Calculated properties

* CaIn2P2 [P-3m1]: r²SCAN hole mass in the heaviest direction 1.44 mₑ, holes' distance to the next band at their edge 0.34 eV, electrons' least distance to the next band, among the states near their edge 1.13 eV, holes' least distance to the next band, among the states near their edge 0.25 eV, mean mass of the heavier carrier 0.34 mₑ
* Ca2Ag2Sn2Te5 [P3m1]: HSE theoretical band gap 1.1 eV
* Ti2TcAl [Fm-3m]: r²SCAN density 5.97 g/cm³, energy above competing phases 58 meV/atom, cohesive energy 5.32 eV/atom, states at Fermi level 0.35 per eV per atom
* CsAgCl2 [P4/nmm]: r²SCAN, of the electrons alone, at long wavelengths refractive index 1.727, birefringence 0.033
* PtSnSe [P213]: r²SCAN, of the electrons alone, at long wavelengths refractive index 4.670, birefringence 0.000
* CsAg2Bi [R-3m]: r²SCAN+rVV10 volume 35 Å³ per atom
* NaPtP [P213]: r²SCAN volume 20 Å³ per atom
* Mg2CoH6 [Fm-3m]: GGA-PBEsol volume 7 Å³ per atom
* La2C2Cl [C2/m]: r²SCAN density 5.31 g/cm³, cohesive energy 6.02 eV/atom, states at Fermi level 0.347 per eV per atom
* La6YTh [Fm-3m]: GGA-PBEsol volume 33 Å³ per atom
* Ba4Pd3 [I-43d]: a learned potential, Reuss's bound at 300 K, on a structure that the potential relaxed and DFT didn't Reuss bulk modulus at 300 K by a learned potential 28.2 GPa
* Li3In3Mo2O12 [R3]: r²SCAN (remark: without LO-TO splitting) highest zone-center phonon 859 cm⁻¹